Computed values

| Crystal | Space group | Functional | Total magnetic moment per atom [μB per atom] |
|---|---|---|---|
| AgBr (silver monobromide) | Cmcm | r2SCAN meta-GGA | 0.00 |
| Cd2Mg2KAs3 | R-3m | r2SCAN meta-GGA | 0.00 |
| SrGa2Br6 | Pnma | r2SCAN meta-GGA | 0.00 |
| Ti(N3)Cl3 (titanium azide trichloride) | P-1 | r2SCAN+D4 | 0.00 |
| RbZnN3O6 | R3 | r2SCAN meta-GGA | 0.00 |
| AgSiBTe4 | I-4 | r2SCAN+rVV10 | 0.00 |
| Zr4RhAs | I422 | r2SCAN meta-GGA | 0.00 |
| BiPSeS3 | P-1 | r2SCAN+D4 | 0.00 |
| BiLi3SeBr4 | R3m | r2SCAN+D4 | 0.00 |
| AlW8VSi2 | P42/mmc | r2SCAN meta-GGA | 0.00 |
| strontium feldspar (SrAl2Si2O8) | - | r2SCAN+rVV10 | 0.00 |
| Ba2Nb2O7 | Ima2 | DFT (PBEsol) | 0.00 |
| BaAsO2I | Ama2 | r2SCAN+rVV10 | 0.00 |
| ScTi3Be2Si4 | Cm | DFT (PBEsol) | 0.00 |
| PtCs2Sb2 | Cmcm | r2SCAN+rVV10 | 0.00 |
| Al5Ti2Li | I4/mmm | r2SCAN meta-GGA | 0.00 |